Task: estimate the WC result for the (11-20) surface of TiSiC2 [P3m1] (6.4 Å film) (remark: doubtful: it includes the strain energy of another functional's geometry).
Answer: surface energy 2.22 J/m2

Q: What does SevenNet-l3i5 (machine-learned potential) give for orthorhombic Au2O3(010) [Fdd2] (9.6-Å-thick slab)?
A: The surface energy is 0.86 J/m2.

Q: What does AM05 give for monoclinic ordered Zr0.5Ti0.5O2(001) [C2/m] (6.5-Å-thick slab) (remark: doubtful: it includes the strain energy of another functional's geometry)?
A: The surface energy is 1.11 J/m2.

Q: What does DFT (PBEsol) give for C54 TiGe2(010) (6.4-Å-thick slab)?
A: The surface energy is 1.50 J/m2.

Task: estimate the PET-OMAD-S (machine-learned potential) result for AuCu3-type YSn3(111) (5.4-Å-thick slab).
Answer: surface energy 0.58 J/m2

When Ti (P63/mmc) is measured, the mean surface energy is 1.7 J/m².
Q: What does optB88-vdW give for α-Ti(0001) (6.8-Å-thick slab) (remark: doubtful: it includes the strain energy of another functional's geometry)?
A: The surface energy is 2.14 J/m2.

Task: estimate the PET-MAD-S 1.6 (machine-learned potential) result for the (110) surface of Pb5SeTe4 [I4/mmm] (6.4 Å film).
Answer: surface energy 0.15 J/m2

Q: What does DFT (PBE) give for CuAl2-type Ta2Ni(101) (9.6-Å-thick slab)?
A: The surface energy is 2.74 J/m2.